DFT results

crystal  symmetry  theory  DD-r²SCANH direct–fundamental gap difference Eg,dir − Eg [eV]
monoclinic LuNaSi2O6  C2/c, No. 15  DD-r²SCANH with spin-orbit coupling  0.00
rhombohedral CdCaO2  R-3m, No. 166  DD-r²SCANH with spin-orbit coupling  0.57
HfTiO4  P2/c  DD-r²SCANH with spin-orbit coupling  0.04
triclinic Au3CuS2  P-1, No. 2  DD-r²SCANH with spin-orbit coupling  0.05
orthorhombic Ba5O3I4  Imm2, No. 44  DD-r²SCANH with spin-orbit coupling  0.06
monoclinic Ga2CuSe3Cl  Cm, No. 8  DD-r²SCANH with spin-orbit coupling  0.00
orthorhombic Cu3PS4  Pmn21, No. 31  DD-r²SCANH with spin-orbit coupling  0.12
monoclinic Pt2PbI6  C2/m, No. 12  DD-r²SCANH with spin-orbit coupling  0.30
KAlICl3  Pnma  DD-r²SCANH with spin-orbit coupling  0.00
tetragonal Al3B2P5O20  I-4, No. 82  DD-r²SCANH  0.00
orthorhombic Be4Si2O9H2  Cmc21, No. 36  DD-r²SCANH  0.19
monoclinic TcLiO4  P2/c, No. 13  DD-r²SCANH with spin-orbit coupling  0.00
hexagonal BaNaAs  P-62m, No. 189  DD-r²SCANH with spin-orbit coupling  0.00
tetragonal V2ThBaO8  I-4m2, No. 119  DD-r²SCANH with spin-orbit coupling  0.09
sulvanite Cu3VS4  P-43m  DD-r²SCANH with spin-orbit coupling  0.37
monoclinic Mg(SO3F)2·2H2O  P21/c, No. 14  DD-r²SCANH  0.00
fluor-topaz (Al2SiO4F2)  -  DD-r²SCANH  0.00
monoclinic Ba2B3O4F5  P21, No. 4  DD-r²SCANH with spin-orbit coupling  0.22
triclinic PdAg2Cl5  P-1, No. 2  DD-r²SCANH with spin-orbit coupling  0.02
spinel In2CdSe4  -  DD-r²SCANH with spin-orbit coupling  0.08
Cu2MgSiTe4  I-42m  DD-r²SCANH with spin-orbit coupling  0.11
rhombohedral ZrLi2TeO6  R3, No. 146  DD-r²SCANH with spin-orbit coupling  0.35
rhombohedral ordered Cs0.5Rb0.5Cl  R-3m, No. 166  DD-r²SCANH with spin-orbit coupling  0.00
PaO2Cl  P63/mmc  DD-r²SCANH with spin-orbit coupling  0.19
Na5VO4(SO4)  P21  DD-r²SCANH  0.02
triclinic NaSi2BO6  P1, No. 1  DD-r²SCANH  0.05
trigonal Ga2InLuO6  P-3m1, No. 164  DD-r²SCANH with spin-orbit coupling  0.22
Si2O3Br2  I213  DD-r²SCANH with spin-orbit coupling  0.12
KSrVO4  Pnma  DD-r²SCANH with spin-orbit coupling  0.00
orthorhombic Rb2Te2  Pbam, No. 55  DD-r²SCANH with spin-orbit coupling  0.08
tetragonal GaZn2PN4  I-42m, No. 121  DD-r²SCANH with spin-orbit coupling  0.48
InGaSe2  R3m  DD-r²SCANH with spin-orbit coupling  0.00